First-principles data

Within rev-vdW-DF2, the band of the wag of GeH2 bonded to Ge and Si (mixed with the bend of SiH bonded to three Si; one mode per cell) at the reacting site after the step Ge2H6(g) → Ge2H5* + H* (at two bonded surface atoms (bare Si and bare Si)) on otherwise H-covered Si(110) (1.3 nm² cell) (remark: not checked against measurements; the product may have lower forms) is found to have an infrared intensity (per cell, field normal to the surface) of 49 km/mol.

Within GGA-PBEsol, the band of the torsion of OH bonded to Hf (one mode per cell) at the reacting site before the step Hf-O-H* + Ti(OMe)4 → Hf-O-Ti(OMe)3* + MeOH (earlier: HfCl4 binds at O-H and loses Cl as HCl, then H2O replaces the grafted group's Cl with OH, releasing HCl (three times)) on (101)-oriented alpha-cristobalite SiO₂ with 4.9 Q3 Si-OH surface sites per nm² (1.6 nm² cell) (remark: not checked against measurements; less sure, as it couples to atoms that were held) is found to have an infrared intensity (per cell, field normal to the surface) of 12 km/mol.